| Compound | Space group | Functional | Result | measured |
|---|---|---|---|---|
| Sr2IrB | Cmce | r2SCAN | magnetic moment 0.0 μ_B/atom | - |
| ScMnB2 | #62 | r2SCAN | formation energy from the elements -0.6 eV per atom | - |
| WMo2Te6 | #187 | HSE06+D3 | atomic volume 25 Å3/atom | - |
| LiCa2IrN2 | #47 | r2SCAN | formation energy from the elements -0.8 eV per atom | - |
| Hf2PdCu | #225 | PBE | atomic volume 18 Å3/atom | - |
| Cs3VO4 | #44 | DD-r2SCANH with spin-orbit coupling | minimum direct energy gap less the fundamental gap with the dielectric-dependent hybrid DD-r²SCANH 0.00 eV | - |
| Cr3O4 | #141 | r2SCAN+U | formation energy from the elements -2.2 eV per atom | Cr3O4 (phase not stated): formation enthalpy -1417.5 kJ/mol (298 K) |
| K4MgZnO4 | Pban | r2SCAN | magnetic moment 0.0 μ_B/atom | - |
| tetragonal scheelite BiVO4 | - | HSE06 | calculated min. direct gap 3.37 eV; calculated electronic band gap E_g with SOC included 3.10 eV | - |
| GdReH9 | P-6m2 | r2SCAN | formation energy from the elements -0.2 eV per atom | - |
| BaSbI | #11 | HSE06+D3 | formation energy from the elements -1.5 eV per atom | - |
| CaAg2Si2 | #139 | PBE | magnetic moment 0.0 μ_B/atom | - |